- orthorhombic Bi2GeO5 in Cmc2_1, orthorhombic, (001) in-plane biaxial strain of +2%: PET-MAD-S 1.6 (machine-learned potential) energy relative to the unstrained cell 5.854 meV/atom, mean in-plane stress, positive in tension 3.053 GPa
- Na2CdSnS4 in I-4, +1.12% shear strain between [110] and [001]: r²SCAN energy relative to the unstrained cell 0.175 meV/atom, shear stress 0.188 GPa
- rhombohedral SrTiF6 (strontium titanium fluoride) in R-3m, rhombohedral, (0001) in-plane biaxial strain of -0.75%: MACE-MPA-0 (machine-learned potential) energy relative to the unstrained cell 0.509 meV/atom, mean in-plane stress, positive in tension -0.816 GPa
- tetragonal Hf-Ir-Au compound Hf4IrAu in P4/mmm, tetragonal, +3% uniaxial strain parallel to [001]: r²SCAN (remark: doubtful) energy relative to the unstrained cell 5.812 meV/atom
- In2AlBN4 in I-4, +1% uniaxial strain along [110]: PBEsol energy relative to the unstrained cell 0.812 meV/atom, uniaxial stress, positive in tension 2.503 GPa
- cubic antiperovskite PbSr3O, (110) in-plane biaxial strain of +1%: r²SCAN energy relative to the unstrained cell 1.906 meV/atom, mean in-plane stress, positive in tension 1.081 GPa
- orthorhombic Al3InPAs3 in Pmm2, orthorhombic, -3% strain along [010], no Poisson relaxation: PET-MAD-S 1.6 (machine-learned potential) energy relative to the unstrained cell 8.568 meV/atom, uniaxial stress, positive in tension -3.974 GPa
- InAl3Sb4 in I-42m, +1% biaxial strain in the (100) plane: PBEsol energy relative to the unstrained cell 1.383 meV/atom, mean in-plane stress, positive in tension 0.721 GPa